{"formula": "MgZrPdCd", "sg": "F-43m", "xc": "PBEsol", "c44 [GPa]": 56.14, "Hill-averaged Poisson ratio": 0.353, "polycrystalline longitudinal elastic wave velocity vl [km s⁻¹]": 4.552, "aggregate shear-wave velocity VS [km s⁻¹]": 2.172, "Debye temperature from elastic constants [K]": 275.4}
{"formula": "Sc3Ga2Al2N7", "sg": "R3m", "case": "+2.4% [11-20] uniaxial strain", "xc": "HSE06", "lattice parameter a [angstrom]": 3.041, "length of lattice vector c [angstrom]": 51.61, "crystal density [g cm⁻³]": 5.061, "mean nearest-neighbor separation [angstrom]": 2.097, "distance from gallium to the closest atom in its first coordination shell [angstrom]": 2.075, "longest Ga–neighbour distance in the first coordination sphere [angstrom]": 2.183}